Computed values

Calculations on hole-type charge carriers in TaNb₃V₄O₂₀ (Pm) with r²SCAN with spin–orbit coupling yield a thermopower S with 1e+18 carriers/cm³ at 600 K of 750 μV K⁻¹, a thermopower S with 1e+19 carriers/cm³ at 600 K of 552 μV K⁻¹, a thermopower S with 1e+20 carriers/cm³ at 600 K of 354 μV K⁻¹ and a thermopower S with 1e+21 carriers/cm³ at 600 K of 159 μV K⁻¹.
With r²SCAN with spin–orbit coupling, we obtain for hole-type charge carriers in Sr₆Mg₇H₂₆ (C2/m) a thermopower S with 1e+18 carriers/cm³ at 600 K of 686 μV K⁻¹, a thermopower S with 1e+19 carriers/cm³ at 600 K of 488 μV K⁻¹, a thermopower S with 1e+20 carriers/cm³ at 600 K of 289 μV K⁻¹ and a thermopower S with 1e+21 carriers/cm³ at 600 K of 83 μV K⁻¹.
Calculations on hole-type charge carriers in MgZn₃S₄ (Pm) with r²SCAN with spin–orbit coupling yield a thermopower S with 1e+18 carriers/cm³ at 600 K of 692 μV K⁻¹, a thermopower S with 1e+19 carriers/cm³ at 600 K of 494 μV K⁻¹, a thermopower S with 1e+20 carriers/cm³ at 600 K of 301 μV K⁻¹ and a thermopower S with 1e+21 carriers/cm³ at 600 K of 132 μV K⁻¹.
Calculations on hole-type charge carriers in Sr₃Be₂O₅ (P2₁/c) with r²SCAN with spin–orbit coupling yield a thermopower S with 1e+18 carriers/cm³ at 600 K of 780 μV K⁻¹, a thermopower S with 1e+19 carriers/cm³ at 600 K of 582 μV K⁻¹, a thermopower S with 1e+20 carriers/cm³ at 600 K of 384 μV K⁻¹ and a thermopower S with 1e+21 carriers/cm³ at 600 K of 195 μV K⁻¹.